First-principles data

* glassy Ga$_{2}$O$_{3}$, Ga atom (bonded to 5 O; 3.42 Å from the defect) at an O vacancy (charge 0; the missing O was bonded to 3 Ga; nearest metals Ga at 1.6 Å, Ga at 1.7 Å, Ga at 1.8 Å, Ga at 3.2 Å and Ga at 3.4 Å): LAK on r2SCAN geometries (remark: such values missed their lab check; a learned potential made the glass) quadrupole coupling C_Q of ⁷¹Ga -11.7 MHz
* amorphous gallium zinc oxide with an atomic Ga:Zn ratio of 5:1, Ga atom (bonded to 5 O; to 4 O without the defect; 3.67 Å from the defect) at an O vacancy (charge +2; the missing O was bonded to 2 Ga and 1 Zn; nearest metals Zn at 2.2 Å, Ga at 2.4 Å, Ga at 2.9 Å, Zn at 3.3 Å and Ga at 3.3 Å): LAK on r2SCAN geometries (remark: such values missed their lab check; a learned potential made the glass; includes a lasting rearrangement of the glass) quadrupole coupling C_Q of ⁷¹Ga 17.2 MHz
* amorphous indium gallium oxide with an atomic In:Ga ratio of 1:5, Ga atom (bonded to 4 O; 3.10 Å from the defect) at an O vacancy with one H 3.2 Å away (charge -1; as H on metal; the missing O was bonded to 3 Ga; the metals nearest to the vacant site are Ga at 1.6 Å, In at 1.8 Å, Ga at 2.1 Å, Ga at 3.1 Å and Ga at 3.4 Å): LAK on r2SCAN geometries (remark: such values missed their lab check; a learned potential made the glass; metals trap two of the electrons, and in HSE06 such forms are almost never as stable as charge +1; the sign means little, as η is near 1) quadrupole coupling C_Q of ⁷¹Ga 22.8 MHz
* amorphous Ga-Zn oxide (Ga:Zn = 2:1), Ga atom (bonded to 4 O; 3.77 Å from the defect) at an O vacancy (charge +2; the missing O was bonded to 2 Ga and 1 Zn; nearest metals Ga at 2.0 Å, Ga at 2.3 Å, Zn at 2.5 Å, Ga at 3.1 Å and Ga at 3.4 Å): r2SCAN (remark: such values missed their lab check; a learned potential made the glass; includes a lasting rearrangement of the glass; the sign means little, as η is near 1) quadrupole coupling C_Q of ⁷¹Ga 20.3 MHz, field-gradient asymmetry η 0.94
* amorphous mixed oxide of indium, gallium and zinc in the atomic proportions 1:4:1, Ga atom (bonded to 4 O at 1.81 to 1.87 Å), defect-free, melt-quenched sample 3: r2SCAN (remark: such values missed their lab check; a learned potential made the glass; the sign means little, as η is near 1) quadrupole coupling C_Q of ⁷¹Ga 11.0 MHz, field-gradient asymmetry η 1